Task: estimate the r²SCAN result for a (11-20) slab of MgCN2 (magnesium carbodiimide) in R-3m (8.2 Å film).
Answer: electron affinity 1.52 eV

Q: What does rev-vdW-DF2 give for a neutral S-on-Se antisite (site 2 of 2) in In3Se2S in C2/m (36-atom cell, from the pure elements) (remark: doubtful: it includes the strain energy of another functional's geometry)?
A: The formation energy is -0.34 eV.

Q: What does PET-OMAD-S (machine-learned potential) give for Ca3Pd2Sn3 in C2/m?
A: The polycrystalline shear modulus in the Voigt-Reuss-Hill approximation is 27.28 GPa, the Young's modulus (Voigt–Reuss–Hill average) is 69.50 GPa, the isotropic Poisson ratio (VRH) is 0.274, the longitudinal sound velocity v_l (polycrystalline) is 3.847 km/s, the isotropic aggregate V_S is 2.148 km/s and the θ_D^el is 246.2 K.

Task: estimate the r²SCAN+D3(BJ) result for N-site As (AsN) (site 5 of 5) in AlGa7N5P3 in P3m1 (1 in 15).
Answer: electronic DOS in a window of about ±0.4 eV centered on the Fermi energy 0.037 states/eV per atom

Task: estimate the WC result for a (10-10) slab of Sn3CdSe4 in R-3m (6.0 Å film) (remark: doubtful: it includes the strain energy of another functional's geometry).
Answer: surface energy 0.45 J/m2

Q: What does vdW-DF3-opt1 give for a (100) slab of In3PtBa in P4/nmm (4.8 Å film) (remark: doubtful)?
A: The electronic DOS in a window of about ±0.2 eV centered on the Fermi energy is 0.590 states/eV per atom.

Q: What does BLYP give for Cu4YLaO8 in I-4?
A: The calculated energy gap is 0.00 eV.

Q: What does r²SCAN give for a neutral Cd interstitial in MgCd4Zn3O8 in P3m1 (48-atom cell)?
A: The greatest distance moved by any host atom is 2.462 angstrom.

Q: What does r²SCAN give for Ni substituting for Ca in CaCu2O3 in Pmmn (1 in 8) (remark: doubtful)?
A: The electron spin polarization in an energy window around E_F is 6.67 % and the net magnetic moment of the simulation cell (spin only) is 3.541 Bohr magnetons.

Q: What does r²SCAN give for C-site P (PC) (site 1 of 3) in ZrHfCN in P3m1 (16.7% P)?
A: The electronic DOS in a window of about ±0.4 eV centered on the Fermi energy is 0.241 states/eV per atom.

Q: What does r²SCAN give for a (110) slab of Ir4Mn in I4/m (8.5 Å film) (remark: not the ground state)?
A: The calculated energy gap is 0.00 eV.

Q: What does PET-OMat-S (machine-learned potential) give for La3GeN in P4/mbm?
A: The elastic tensor component C44 is 28.92 GPa, the isotropic Poisson ratio (VRH) is 0.306, the longitudinal sound velocity v_l (polycrystalline) is 4.121 km/s, the isotropic aggregate V_S is 2.177 km/s and the θ_D^el is 246.7 K.